Simulation summary

amorphous In-Zn oxide (In:Zn = 2:1), O atom (neighbours Zn at 2.02 Å (which has 4 O), In at 2.17 Å (5 O), In at 2.20 Å (5 O), In at 2.43 Å (6 O)), defect-free, quenched sample 4
functional: r2SCAN
remark: not checked against measurements; a learned potential made the glass
initial-state O 1s core-level binding energy shift relative to the O average in the defect-free film: -0.21 eV

gallium zinc oxide (amorphous, 1 Ga per 2 Zn), O atom (bonded to 3 Zn; 2.75 Å from the defect) at an O vacancy with one H 3.8 Å away (charge -1; as H on metal; the missing O was bonded to 2 Ga and 1 Zn; the metals nearest to the vacant site are Zn at 1.7 Å, Ga at 1.8 Å, Zn at 2.1 Å, Zn at 2.4 Å and Zn at 2.8 Å)
functional: r2SCAN
remark: not checked against measurements; a learned potential made the glass; metals trap two of the electrons, and in HSE06 such forms are almost never as stable as charge +1; without the cell's charged background, about 0.2 eV higher per unit of positive charge; with the core hole its sign may differ
initial-state O 1s core-level binding energy shift relative to the O average in the defect-free film: -0.78 eV
initial-state chemical shift of the O 1s XPS binding energy from the same atom's defect-free value: -0.24 eV

amorphous In-Ga-Zn oxide (In:Ga:Zn = 2:1:3), O atom (bonded to 1 In, 1 Ga and 2 Zn; 3.02 Å from the defect) at an O vacancy (charge +2; the missing O was bonded to 2 In and 1 Zn; nearest metals In at 2.3 Å, In at 2.5 Å, Zn at 2.8 Å, Ga at 2.9 Å and Ga at 3.0 Å)
functional: r2SCAN
remark: not checked against measurements; a learned potential made the glass; without the cell's charged background, about 0.2 eV higher per unit of positive charge; with the core hole its sign may differ
initial-state O 1s core-level binding energy shift relative to the O average in the defect-free film: 0.31 eV
initial-state chemical shift of the O 1s XPS binding energy from the same atom's defect-free value: 0.21 eV

gallium zinc oxide (amorphous, 5 Ga per 1 Zn), O atom (bonded to 3 Ga; 3.01 Å from the defect) at an O vacancy holding two H (charge +2; as one H on metal and a hydroxyl; the missing O was bonded to 2 Ga and 1 Zn; nearest metals Ga at 1.8 Å, Ga at 2.1 Å, Zn at 2.5 Å, Ga at 2.9 Å and Ga at 3.1 Å)
functional: r2SCAN
remark: not checked against measurements; a learned potential made the glass; without the cell's charged background, about 0.2 eV higher per unit of positive charge; with the core hole its sign may differ
initial-state O 1s core-level binding energy shift relative to the O average in the defect-free film: 0.67 eV
initial-state chemical shift of the O 1s XPS binding energy from the same atom's defect-free value: 0.06 eV